First-principles data

Calculations on Hf4BN3 (Pm-3m) with r²SCAN yield an unscreened plasma energy ħω_pl of 5.8 eV, a r.m.s. band velocity at the Fermi level of 0.77 ×10⁶ m/s, a ħω_ln of 26 meV, a root-mean-square phonon energy ħω_2 weighted by electron–phonon coupling of 41 meV, a λ⟨(ħω)²⟩ of 1000 meV² and a phonon energy ħω where cumulative λ(ω) reaches λ/2 of 20 meV.